We ran G0W0 from r2SCAN on ScMo [Pm-3m, no. 221] and found that its inelastic lifetime τ of 2 eV electrons in the G0W0 approximation is 5.13 fs, its G0W0 electron inelastic scattering length at 2 eV is 2.2 nm, its G0W0 electron inelastic scattering length at 5 eV is 0.5 nm, its inelastic lifetime τ of 2 eV holes in the G0W0 approximation is 2.1 fs and its inelastic scattering length of holes at 2 eV in the G0W0 approximation is 0.6 nm. When MgAl2Si2 [P-3m1, no. 164] is calculated with G0W0 from r2SCAN, the inelastic lifetime τ of 2 eV electrons in the G0W0 approximation is 10.6 fs, the G0W0 electron inelastic scattering length at 2 eV is 9.5 nm, the G0W0 electron inelastic scattering length at 5 eV is 2.76 nm, the inelastic lifetime τ of 2 eV holes in the G0W0 approximation is 8.5 fs and the inelastic scattering length of holes at 2 eV in the G0W0 approximation is 6.7 nm. We ran G0W0 from r2SCAN on MoRe3 [Fm-3m, no. 225] and found that its inelastic lifetime τ of 2 eV electrons in the G0W0 approximation is 4.3 fs, its G0W0 electron inelastic scattering length at 2 eV is 1.5 nm, its G0W0 electron inelastic scattering length at 5 eV is 1.9 nm, its inelastic lifetime τ of 2 eV holes in the G0W0 approximation is 11.0 fs and its inelastic scattering length of holes at 2 eV in the G0W0 approximation is 9.3 nm. When CuZnGa4 [Pmma] (start: r²SCAN) is calculated with G0W0 from r2SCAN, the inelastic lifetime τ of 2 eV electrons in the G0W0 approximation is 15.8 fs, the G0W0 electron inelastic scattering length at 2 eV is 19.4 nm, the inelastic lifetime τ of 2 eV holes in the G0W0 approximation is 13.8 fs, the inelastic scattering length of holes at 2 eV in the G0W0 approximation is 12.6 nm and the G0W0 electron inelastic scattering length at 5 eV is 4.26 nm. When YPt2Zn4 [I4/mmm, no. 139] is calculated with G0W0 from r2SCAN, the inelastic lifetime τ of 2 eV electrons in the G0W0 approximation is 8.4 fs, the G0W0 electron inelastic scattering length at 2 eV is 3.6 nm, the G0W0 electron inelastic scattering length at 5 eV is 1.0 nm, the inelastic lifetime τ of 2 eV holes in the G0W0 approximation is 7.5 fs and the inelastic scattering length of holes at 2 eV in the G0W0 approximation is 2.7 nm. We ran G0W0 from r2SCAN on cubic Nb3Sn (start: r²SCAN) and found that its inelastic lifetime τ of 2 eV electrons in the G0W0 approximation is 8.1 fs, its G0W0 electron inelastic scattering length at 2 eV is 4.4 nm, its inelastic lifetime τ of 2 eV holes in the G0W0 approximation is 3.7 fs, its inelastic scattering length of holes at 2 eV in the G0W0 approximation is 0.9 nm and its G0W0 electron inelastic scattering length at 5 eV is 0.69 nm. We ran G0W0 from r2SCAN on SrPd2Zn2 [I4/mmm] and found that its inelastic lifetime τ of 2 eV electrons in the G0W0 approximation is 6.5 fs, its G0W0 electron inelastic scattering length at 2 eV is 5.0 nm, its G0W0 electron inelastic scattering length at 5 eV is 1.2 nm, its inelastic lifetime τ of 2 eV holes in the G0W0 approximation is 11.7 fs and its inelastic scattering length of holes at 2 eV in the G0W0 approximation is 2.1 nm. We ran G0W0 from r2SCAN on Ni3PdSi4 [P2_1/m, no. 11] and found that its inelastic lifetime τ of 2 eV electrons in the G0W0 approximation is 9.1 fs, its G0W0 electron inelastic scattering length at 2 eV is 5.3 nm, its G0W0 electron inelastic scattering length at 5 eV is 1.8 nm, its inelastic lifetime τ of 2 eV holes in the G0W0 approximation is 11.0 fs and its inelastic scattering length of holes at 2 eV in the G0W0 approximation is 1.7 nm.